{"formula": "Sn3Ni3Ti2Hf", "sg": "Imm2, No. 44", "xc": "DFT-PBE", "d_max from Ni to its first coordination shell [Å]": 2.659}
{"formula": "α-germanium telluride", "sg": "R3m, No. 160", "case": "+0.8% (11-20) biaxial strain", "expt.": "unstrained GeTe (rhombohedral, R3m): a = 4.17, c = 10.66 Å; unstrained GeTe (rhombohedral, low-temperature, R3m): density 6.2 g/cm³ (experimental density)", "xc": "DFT-PBEsol", "lattice parameter a [Å]": 4.184, "unit-cell edge length c [Å]": 10.58, "mass density [g/cc]": 6.258, "avg. NN distance rNN [Å]": 2.826, "minimum distance from Ge to its nearest neighbors [Å]": 2.826, "d_max from Ge to its first coordination shell [Å]": 3.171}
{"formula": "PtRu", "sg": "R-3m, No. 166", "xc": "DFT-PBEsol", "density of electronic states g(E) within roughly 0.2 eV on either side of the Fermi level [states/eV per atom]": 1.392, "average vF [10⁵ m/s]": 4.395}
{"formula": "ZnHgS2", "sg": "P3m1, No. 156", "xc": "DFT (LDA)", "formation energy [eV atom⁻¹]": -0.57}
{"formula": "ScTaBe2Si2", "sg": "P-3m1, No. 164", "case": "under 4 GPa pressure", "xc": "DFT-PBEsol", "volume [Å3/atom]": 13.1}
{"formula": "TaOsAuZn", "sg": "P4mm", "case": "at 8 GPa", "xc": "PET-OMAD-S (machine-learned potential)", "volume [Å3/atom]": 14.9}
{"formula": "AlIn4ScN6", "sg": "Cm, No. 8", "xc": "DFT-PBEsol", "remark": "doubtful: it includes the strain energy of another functional's geometry", "formation energy [eV atom⁻¹]": -0.49}
{"formula": "Pb2P2S7", "sg": "C2, No. 5", "case": "under uniaxial strain of -1% in the [001] direction", "xc": "mBJ", "calculated band gap [eV]": 2.47}
{"formula": "diamond (carbon)", "case": "(110) biaxial strain, ε∥ = +3%, ε⊥ = 0", "xc": "GFN1-xTB (tight binding)", "lowest optical phonon frequency at Γ (imaginary shown as negative) [1/cm]": 1215}
{"formula": "Ag3GdB", "sg": "Pm-3m, No. 221", "case": "with the lattice vectors of GdRh3B", "xc": "DFT-PBEsol", "largest atomic spin magnetic moment [Bohr magnetons]": 6.856}
{"formula": "Al4P3As", "sg": "R3m, No. 160", "xc": "GFN1-xTB (tight binding)", "remark": "without LO-TO splitting", "top zone-centre optical mode [1/cm]": 423}
{"formula": "HfZrTi2O8", "sg": "C222", "case": "-1% biaxial strain in the (100) plane", "xc": "CHGNet 0.3.0 (machine-learned potential)", "volume [Å3/atom]": 13.0}